Crystal	Space group	experiment	Method	Cohesive energy [eV/atom]
Ca$_2$HFCl$_2$	P$\bar{4}$m2, tetragonal	-	AFQMC	4.234
ZnCN2	R-3m	-	AFQMC	4.705
Al2Si2SO5	Cm	-	AFQMC	5.929
SnSiN2	Ima2	-	AFQMC	5.038
Cu$_2$B$_2$S$_2$TeSe	C2, monoclinic	-	AFQMC	4.038
zinc blende CdS	F$\bar{4}$3m, cubic	CdS (P63mc): cohesive energy 2.79 eV per atom (heats of formation)	AFQMC	2.863
Sr$_2$SCl$_2$	C2/m, monoclinic	-	AFQMC	4.470